DFT results

Compound & Symmetry & System & Method & Remark & Result \\
\hline
molybdenum triboride (MoB3) & R-3m & - & PBEsol+DMFT & - & largest persistent d-electron local moment in the paramagnet 0.000 Bohr magnetons; maximum instantaneous local moment of a d shell 1.714 Bohr magnetons; mass enhancement m*/m 1.043 \\
TiNb2Co6Ga3 & Immm & - & PBEsol+DMFT & - & largest persistent d-electron local moment in the paramagnet 0.517 Bohr magnetons; maximum instantaneous local moment of a d shell 1.696 Bohr magnetons; mass enhancement m*/m 1.970 \\
cubic manganese hexafluorozirconate & - & - & PBEsol+DMFT & - & largest persistent d-electron local moment in the paramagnet 4.916 Bohr magnetons; maximum instantaneous local moment of a d shell 4.924 Bohr magnetons \\
Ti2SSe2Te & P3m1 & - & PBEsol+DMFT & - & largest persistent d-electron local moment in the paramagnet 0.088 Bohr magnetons; maximum instantaneous local moment of a d shell 1.527 Bohr magnetons; mass enhancement m*/m 1.134 \\
HfMoB4 & Immm & - & PBEsol+DMFT & - & largest persistent d-electron local moment in the paramagnet 0.069 Bohr magnetons; maximum instantaneous local moment of a d shell 1.722 Bohr magnetons; mass enhancement m*/m 1.069 \\
vanadium monoselenide (VSe) & P63/mmc & [0001] axis strained uniaxially by +2% & PBEsol+DMFT & not the ground state & largest persistent d-electron local moment in the paramagnet 2.960 Bohr magnetons; maximum instantaneous local moment of a d shell 3.107 Bohr magnetons \\
ZrTiSi2 & Pmn21 & - & PBEsol+DMFT & - & largest persistent d-electron local moment in the paramagnet 0.055 Bohr magnetons; maximum instantaneous local moment of a d shell 1.631 Bohr magnetons; mass enhancement m*/m 1.079 \\
Mg4RhNi & I422 & - & PBEsol+DMFT & - & largest persistent d-electron local moment in the paramagnet 0.046 Bohr magnetons; maximum instantaneous local moment of a d shell 0.886 Bohr magnetons; mass enhancement m*/m 1.102 \\
infinite-layer LaNiO2 & - & -0.8% isotropic strain within the (001) plane & PBEsol+DMFT & - & largest persistent d-electron local moment in the paramagnet 0.707 Bohr magnetons; maximum instantaneous local moment of a d shell 1.082 Bohr magnetons; mass enhancement m*/m 8.009 \\
Sr2MnSnO6 & I4/m & +2.4% isotropic strain within the (001) plane & PBEsol+DMFT & - & largest persistent d-electron local moment in the paramagnet 2.992 Bohr magnetons; maximum instantaneous local moment of a d shell 3.189 Bohr magnetons \\
MoPt & P21/m & - & PBEsol+DMFT & - & largest persistent d-electron local moment in the paramagnet 0.100 Bohr magnetons; maximum instantaneous local moment of a d shell 1.780 Bohr magnetons; mass enhancement m*/m 1.091 \\
CaLaAuNi & Amm2 & - & PBEsol+DMFT & - & largest persistent d-electron local moment in the paramagnet 0.060 Bohr magnetons; maximum instantaneous local moment of a d shell 0.960 Bohr magnetons; mass enhancement m*/m 1.104 \\
Ba2LaRuO6 & R-3 & +1% uniaxial strain along [0001] & PBEsol+DMFT & not the ground state & largest persistent d-electron local moment in the paramagnet 2.390 Bohr magnetons; maximum instantaneous local moment of a d shell 2.702 Bohr magnetons \\
CoPtF6 & R-3 & +0.8% isotropic strain within the (10-10) plane & PBEsol+DMFT & - & largest persistent d-electron local moment in the paramagnet 2.923 Bohr magnetons; maximum instantaneous local moment of a d shell 2.939 Bohr magnetons \\
FeCu4S4 & I-42m & at 3 GPa & PBEsol+DMFT & - & largest persistent d-electron local moment in the paramagnet 2.753 Bohr magnetons; maximum instantaneous local moment of a d shell 2.968 Bohr magnetons \\
KLaTi2O6 & C2/m & uniaxial [010] strain of +2%, laterally clamped & PBEsol+DMFT & - & largest persistent d-electron local moment in the paramagnet 0.000 Bohr magnetons; maximum instantaneous local moment of a d shell 1.200 Bohr magnetons \\